Computed values

a-In–Ga–Zn–O with cation ratio In:Ga:Zn = 3:2:1, In atom (bonded to 6 O; 3.47 Å from the defect) at interstitial H (charge -1; as a hydroxyl; nearest metals Ga at 2.6 Å, In at 2.7 Å, In at 2.8 Å, In at 3.0 Å and In at 3.4 Å) | DFT (r2SCAN) (remark: not checked against measurements; a learned potential made the glass; it may ionize in a larger cell; metals trap two of the electrons, and in HSE06 such forms are almost never as stable as charge +1; without the cell's charged background, about 0.2 eV higher per unit of positive charge; with the core hole its sign may differ) | initial-state In 1s core-level binding energy shift relative to the In average in the defect-free film -0.03 eV | In 1s binding energy shift without final-state effects, relative to the same atom in the absence of the defect -0.06 eV
aqueous-phase Si–Cl bond breaking induced by the HF₂⁻ ion in Si(SiH₃)₃–Cl (model cluster for halogen-etched silicon), 6 additional explicit water molecules, 1 M etchant, associative mechanism | PBE0-D3(BJ)/SMD//B3LYP-D4 (remark: this method missed its lab check; rough, as its top isn't a saddle) | maximum Gibbs energy rise from the reactants or any minimum to a later transition state at 25 °C 44.0 kJ/mol | log10 of the reaction rate per bond in 1/s from the Eyring equation at 25 °C with 1 M etchant 5.1
clean MgO(100), reaction Mg* + 2 HCl(g) + CH3CN(g) → Mg vacancy holding 2 H + MgCl2(CH3CN)(g) at a top Mg atom (originally bonded to 5 O), 1.41 nm² surface cell | r2SCAN+rVV10 (remark: not checked against measurements) | ΔE_rxn per atom removed (overall reaction) -0.08 eV
low quartz (silica), complex formed by a native O interstitial and a S dopant on an O site, charge +1, spin 1/2, about C1 symmetry, nucleus: Si with 4 O at 1.58 to 1.69 Å, 2.82 Å from the atom with the most spin | PBEsol on HSE06 geometries (remark: the isotropic part lacks core polarization) | ²⁹Si isotropic hyperfine coupling constant 3.83 MHz | ²⁹Si anisotropic hyperfine parameter b (with A∥ = a + 2b) -0.95 MHz